Li5HCl4 (I4/mmm) by DFT-HSE06 -> computed minimum direct energy gap 5.894 eV
monoclinic Cu3AgCd2Si2Te8 (C2) by SCAN -> computed minimum direct energy gap 0.549 eV
tetragonal Yb4P2O (I4/mmm) by DFT-HSE06 (remark: 4f levels left out) -> computed minimum direct energy gap 1.884 eV, median energy of optical transitions 5.330 eV
orthorhombic Si4Ge3Sn (Cmm2) by DFT-PBEsol (remark: doubtful: the gap is so narrow that the bands may be crossed or inverted) -> computed minimum direct energy gap 0.017 eV